DFT results

We ran PBE on a neutral Pd-on-S antisite in PdS2 in Pbca (24-atom cell, S-rich) (remark: doubtful: it includes the strain energy of another functional's geometry) and found that its defect formation energy is 1.86 eV.

When a neutral gallium antisite on the indium site in InGaS3 in No. 155 (30-atom cell, from the pure elements) is calculated with PET-OMat-S+D3(BJ) (machine-learned potential), the defect formation energy is 0.12 eV.

When a neutral aluminum vacancy (next to 1 As and 3 Sb) in ordered Al0.5Ga0.5As0.25P0.25Sb0.5 in No. 6 (32-atom cell, from the pure elements) is calculated with PBEsol (remark: doubtful: it includes the strain energy of another functional's geometry), the defect formation energy is 1.86 eV.

We ran LDA on a neutral silver antisite on the yttrium site in MgYAg in No. 157 (27-atom cell, from the pure elements) (remark: doubtful: it includes the strain energy of another functional's geometry) and found that its defect formation energy is 1.55 eV.

When a neutral selenium vacancy in a sheet of platinum diselenide (36-atom cell, Pt-rich) is calculated with revPBE (remark: doubtful: it includes the strain energy of another functional's geometry), the defect formation energy is 1.28 eV.

We ran SevenNet-l3i5 (machine-learned potential) on a neutral indium vacancy (site 3 of 3) in ordered In0.5Al0.5N in No. 8 (36-atom cell, from the pure elements) and found that its defect formation energy is 5.94 eV.

When a neutral aluminum vacancy in Zr4Al2CO in No. 164 (32-atom cell, from the pure elements) is calculated with PBE (remark: doubtful: it includes the strain energy of another functional's geometry), the defect formation energy is 2.67 eV.

We ran MACE-MPA-0 (machine-learned potential) on a neutral tellurium self-interstitial in 2H-molybdenum ditelluride (24-atom cell, Te-rich) (remark: doubtful: it includes the strain energy of another functional's geometry) and found that its defect formation energy is 2.38 eV.

When a neutral carbon vacancy in 2H-silicon carbide in No. 186 (36-atom cell, C-rich) is calculated with PBE, the defect formation energy is 4.73 eV.

When a neutral tantalum vacancy in ordered TiNb0.5Ta0.5Si2 in No. 47 (32-atom cell, from the pure elements) is calculated with PBE, the defect formation energy is 1.46 eV.

We ran AM05 on a neutral hydrogen interstitial defect in Mg14MoGa in No. 38 (32-atom cell, from the pure elements) (remark: doubtful: it includes the strain energy of another functional's geometry) and found that its defect formation energy is -0.39 eV.

We ran PBE on a neutral platinum vacancy (next to 4 Bi, 1 La and 3 Lu) in LuLaPt2Bi2 in No. 160 (24-atom cell, from the pure elements) and found that its defect formation energy is 1.84 eV.

We ran r²SCAN on a neutral mercury antisite on the magnesium site in MgCdHgSe3 in No. 156 (24-atom cell, from the pure elements) and found that its defect formation energy is 2.48 eV.

When a neutral zirconium vacancy in C15 ZrMo2 in No. 227 (24-atom cell, Mo-rich) is calculated with vdW-DF-cx (remark: doubtful: it includes the strain energy of another functional's geometry), the defect formation energy is 5.50 eV.

We ran PBE+D3(BJ) on a neutral titanium antisite on the selenium site (site 7 of 7) in TiPt3SSe7 in No. 6 (24-atom cell, from the pure elements) and found that its defect formation energy is 0.88 eV.

We ran r²SCAN on a neutral silver vacancy in AgTaS3 in No. 63 (30-atom cell, from the pure elements) (remark: doubtful: it includes the strain energy of another functional's geometry) and found that its defect formation energy is 0.56 eV.

We ran r²SCAN on a neutral tungsten vacancy (site 1 of 2) in ordered Mg0.5Zn0.5WO4 in No. 3 (24-atom cell, from the pure elements) (remark: doubtful: it includes the strain energy of another functional's geometry) and found that its defect formation energy is 17.50 eV.

We ran r²SCAN on a neutral hydrogen interstitial defect in Ca3GeO in No. 74 (30-atom cell, from the pure elements) and found that its defect formation energy is 0.68 eV.

We ran PBE on a neutral nitrogen interstitial defect in dihafnium sulfide in No. 194 (24-atom cell, Hf-rich) and found that its defect formation energy is -3.41 eV.

We ran PBEsol on a neutral lithium interstitial defect in Ba3ZrSn2O9 in No. 123 (30-atom cell, from the pure elements) and found that its defect formation energy is 0.94 eV.

When a neutral Ti-on-Ta antisite in TiTaSi4 in Amm2 (30-atom cell, from the pure elements) is calculated with PET-MAD-S 1.6 (machine-learned potential), the defect formation energy is -0.69 eV.

When a neutral gallium vacancy in ordered CuGaS0.5Se1.5 in No. 5 (32-atom cell, from the pure elements) is calculated with LDA (remark: doubtful: it includes the strain energy of another functional's geometry), the defect formation energy is 2.97 eV.

We ran PET-OMAD-S (machine-learned potential) on a neutral molybdenum vacancy in ordered W0.5Mo0.5Si2 in No. 12 (36-atom cell, from the pure elements) and found that its defect formation energy is 3.90 eV.

We ran PET-MAD-S 1.6 (machine-learned potential) on a neutral germanium vacancy (site 1 of 3) in ordered Sn0.1Si0.4Ge0.5 in No. 119 (30-atom cell, from the pure elements) and found that its defect formation energy is 1.48 eV.

We ran MACE-MPA-0 (machine-learned potential) on a neutral Si vacancy (site 1 of 3) in HfTiZr2Si4O16 in C2 (24-atom cell, from the pure elements) and found that its defect formation energy is 12.63 eV.

We ran r²SCAN on a neutral potassium vacancy (site 1 of 2) in ordered KO3Br0.5Cl0.5 in No. 160 (70-atom cell, from the pure elements) and found that its defect formation energy is 5.65 eV.

We ran MACE-MPA-0 (machine-learned potential) on a neutral O vacancy (site 4 of 5) in MgZn4O5 in R3m (30-atom cell, from the pure elements) and found that its defect formation energy is 5.85 eV.

We ran PW91 on a neutral oxygen vacancy (next to 3 Al) in In2ScAlO6 in No. 187 (40-atom cell, from the pure elements) (remark: doubtful: it includes the strain energy of another functional's geometry) and found that its defect formation energy is 6.10 eV.

When a neutral magnesium self-interstitial in PbMgSeTe in No. 160 (28-atom cell, from the pure elements) is calculated with r²SCAN, the defect formation energy is 1.70 eV.

We ran LDA on a neutral hydrogen interstitial defect in Al5BP6 in No. 8 (36-atom cell, from the pure elements) (remark: doubtful: it includes the strain energy of another functional's geometry) and found that its defect formation energy is -0.04 eV.

When a neutral germanium antisite on the silicon site (site 2 of 4) in Sn4Si4C5Ge3 in No. 6 (32-atom cell, from the pure elements) is calculated with r²SCAN, the defect formation energy is 0.71 eV.

We ran PBE on a neutral carbon interstitial defect in Li2RhPtGa4 in No. 166 (32-atom cell, from the pure elements) (remark: doubtful) and found that its defect formation energy is 3.06 eV.